AlBe2CuTe4 in I-4 by r2SCAN+rVV10 → static dielectric constant κ 9.1
InLi4NaO4 in Pmmn by r2SCAN+rVV10 → volumetric mass density 3.27 g/cm³, decomposition energy (negative if stable) 164 meV/atom, atomization energy per atom 3.98 eV per atom
I3PZn3 in Pm by r2SCAN+rVV10 → enthalpy of formation -0.54 eV per atom
CsI4PZn3 in P3m1, temperature: 300 by Boltzmann equation in r2SCAN+rVV10 → orientation-averaged phonon thermal conductivity at 300 K from r²SCAN Boltzmann transport calculations 0.25 W/mK, lowest directional κ_L at 300 K (r2SCAN, phonon BTE) 0.25 W/mK, max-to-min anisotropy ratio of the phonon thermal conductivity at 300 K from r²SCAN BTE calculations 1.02, mean fractional phonon linewidth ⟨Γ/ω⟩ at T = 300 K from vdW-corrected r²SCAN 7.3 %, proportion of κ_lat due to interband phonon tunnelling at 300 K (r2SCAN with vdW interactions) 54 %